According to r2SCAN+SOC, HfCuGe (P6_3/mmc, hexagonal) has a density of states within about 0.2 eV of the Fermi energy of 0.328 states/eV per atom.
At the PBEsol level, Mg5HgO6 (C2/m, monoclinic) (remark: without LO-TO splitting) shows a highest optical phonon frequency at Γ of 565 1/cm.
At the PET-OMat-S (machine-learned potential) level, ordered GaMo0.5W0.5O4F (P-4m2, tetragonal) shows a Hill shear modulus of 39.80 GPa, a Young's modulus E in the Hill approximation of 102.3 GPa, a highest phonon frequency at q = 0 for the cell used in the calculation of 954.6 1/cm, a Poisson's ratio (Hill) of 0.284, a longitudinal sound speed in the polycrystalline material of 5.118 km/s and a polycrystalline shear wave velocity of 2.808 km/s.
According to TASK, Ca2PI (R3m, rhombohedral) has a calculated direct band gap of 3.043 eV.